Calculations on cubic Ta3Al3C (Fd-3m, No. 227) with r2SCAN meta-GGA yield an average Bader volume of Ta of 15.7 Å³, an average Bader volume of Al of 14.2 Å³ and an average Bader volume of C of 11.3 Å³. Calculations on (NH4)2H2P2O6 (Pccn) with r2SCAN+SOC yield a valence-band spin-splitting energy of 0.00 meV, a spin-splitting coefficient α_VB of 0.00 eV Å, a conduction-band spin splitting of 0.00 meV and a spin-splitting coefficient α for conduction electrons of 0.00 eV Å. With r2SCAN+rVV10, we obtain for NpCl4 (C2/m) a nearest-neighbour Np–Cl distance of 2.48 angstrom. With r2SCAN+rVV10, we obtain for gamma-NaAsSe2 (Pc) a splitting of the top two valence bands of 0.04 eV. With r2SCAN meta-GGA, we obtain for monoclinic Ta2Ni3Pt4 (C2/m, No. 12) an Im ε_inter at ħω = 0.5 eV of 66, an Im ε_inter at ħω = 0.75 eV of 40, an Im ε_inter at ħω = 1 eV of 33, an Im ε_inter at ħω = 1.25 eV of 32, an Im ε_inter at ħω = 1.5 eV of 31 and an Im ε_inter at ħω = 2 eV of 27. Calculations on triclinic CuCdF5 (P-1, No. 2) with r2SCAN meta-GGA yield an atomic volume of 13.1 A^3/atom. With r2SCAN meta-GGA, we obtain for tetragonal Sr2Pd4InGe3 (P-4m2, No. 115) (remark: metallic, and in good metals electrons carry most of the heat) a Pugh's ratio B/G of 3.17, a longitudinal sound velocity of 4.10 km s⁻¹, a transverse sound velocity of 1.93 km s⁻¹, an average sound velocity of 2.17 km s⁻¹, a Debye temperature θ_D of 236 K and a κ_L,min of 0.59 W/mK. With HSE06 hybrid DFT, we obtain for iseite (Mn2Mo3O8) a calculated min. direct gap of 2.64 eV. Calculations on orthorhombic FeNi4Pt3 (Immm, No. 71) with r2SCAN meta-GGA yield a net magnetic moment μ of 0.96 μ_B/atom. Calculations on monoclinic BaYCuSe3 (P21/m, No. 11) with r2SCAN+rVV10 yield an electron DOS mass m_de of 1.3 m_e, an electron effective density of states (Nc) at 300 K of 3.7e+19 cm⁻³, an energy separation between the two lowest conduction bands of 0.51 eV, a hole mass of 1.3 m_e, a hole density-of-states effective mass of 2.8 m_e and a VB effective density of states at 300 K of 1.1e+20 cm⁻³. Calculations on trigonal Zr4CSb2N (P-3m1, No. 164) with r2SCAN meta-GGA yield an Im ε_inter at ħω = 3 eV of 14 and an Im ε_inter at ħω = 5 eV of 9.3. With r2SCAN meta-GGA, we obtain for monoclinic PdCu5 (C2/m, No. 12) an electric field gradient (EFG) V_zz at palladium nuclei of -1.33 ×10²¹ V/m², an electric field gradient asymmetry η at the palladium nucleus of 0.15, an unsigned quadrupole coupling constant (QCC) of Pd of 21.2 MHz and a highest Pd NQR frequency of 6.33 MHz. With r2SCAN meta-GGA, we obtain for orthorhombic LaPdGe2 (Immm, No. 71) a real part of the dielectric constant at a wavelength of 633 nm of 1.4 and an imaginary part of the dielectric constant at a wavelength of 633 nm of 18. With r2SCAN meta-GGA, we obtain for cubic Pa7Tl (Fm-3m, No. 225) a plasma energy ħω_p of 4.35 eV, a r.m.s. Fermi speed of 3.25 ×10⁵ m/s and a product of resistivity and mean free path of 9.45 ×10⁻¹⁶ Ω m². With r2SCAN meta-GGA, we obtain for orthorhombic CaV2O6 (Pmn21, No. 31) a conduction-band effective mass of 2.00 m_e. Calculations on hexagonal Sr4Pt9Al13 (P-6m2, No. 187) with r2SCAN meta-GGA yield a density of states at the Fermi level with spin-orbit coupling of 0.43 per eV per atom.